First-principles data

r2SCAN+D3(BJ)-ATM gives the (100) surface of Ti2Nb5Mo (#139) (6.8 Å film) a work function Φ of 4.7 eV.
r²SCAN gives the (001) surface of ZrTa4C5 (#139) (11.2 Å film) a surface energy σ of 1.8 J/m^2.
rev-vdW-DF2 gives ordered TaTe0.75S1.25 (#6) a DOS near E_F (about ±0.4 eV) of 0.567 states/eV per atom.
r²SCAN predicts that the (110) surface of PdCu2Al (#216) (6.3 Å film) has a surface energy σ of 1.5 J/m^2.